Calculated properties

r²SCAN run on AgAlO2 [Pna21], neutral O vacancy, O-rich finished: formation energy = 4.54 eV
r²SCAN run on BaCoN [Pnma], neutral V_N, under nitrogen-rich conditions finished: formation energy = 3.15 eV
r2SCAN+rVV10 run on Cd3Zn7Cl16 [P21/m], neutral Cd vacancy, Cd-rich finished: formation energy = 0.57 eV
r²SCAN run on InV2O5 [Cmcm], neutral O vacancy, O-rich finished: formation energy = 3.83 eV
r²SCAN run on CuCd3InS5 [P1], neutral V_Cu, under copper-rich conditions finished: formation energy = 0.96 eV
r2SCAN+rVV10 run on Ca4Ge2S3 [P-3m1], neutral V_S, under sulfur-rich conditions finished: formation energy = 5.34 eV
r2SCAN+U run on K3Mn2HfO6 [C2], neutral O vacancy, O-rich finished: formation energy = 4.32 eV
r²SCAN run on CaRhSn2 [Cmcm], neutral Ca vacancy, Ca-rich finished: formation energy = 2.58 eV
r2SCANh run on alpha-Na2MoO4, neutral V_O, under oxygen-rich conditions finished: formation energy = 5.20 eV
r2SCAN+rVV10 run on Li5GeS2 [P-3m1], neutral V_S, under sulfur-rich conditions finished: formation energy = 5.18 eV
r²SCAN run on Hf5TaPt6In4Sb2 [C2], neutral V_In, under indium-rich conditions finished: formation energy = 3.12 eV
r2SCAN+rVV10 run on Sr7Al2Se9 [P312], neutral V_Se, under selenium-rich conditions finished: formation energy = 4.17 eV
r²SCAN run on MgTiO3 [Ibca], neutral V_O, under oxygen-rich conditions finished: formation energy = 5.64 eV
r²SCAN run on La4Sc4AsSe10Br [P1], neutral Sc vacancy, Sc-rich finished: formation energy = 4.74 eV
r2SCAN+U run on Sr2NiIrO6 [Pmn21], neutral O vacancy, O-rich finished: formation energy = 1.97 eV
r2SCAN+rVV10 run on LiCa3AlAs2S2 [P2/m], neutral V_S, under sulfur-rich conditions finished: formation energy = 5.42 eV